According to rev-vdW-DF2, MoSe4Te2V2 [P-6m2, no. 187] has a cell volume per atom of 22.3 Å³/atom.
According to rSCAN, LiZn2AlSe4 [I-4] has a cell volume per atom of 22.7 Å³/atom.
According to MACE-MPA-0 (machine-learned potential), the Ti-Ru-Cu compound Ti3Ru2Cu [P-3m1, no. 164] has a cell volume per atom of 14.5 Å³/atom.
According to r2SCAN meta-GGA, ordered Cs2AgAs0.5P0.5 [Amm2, no. 38] has a cell volume per atom of 36.1 Å³/atom.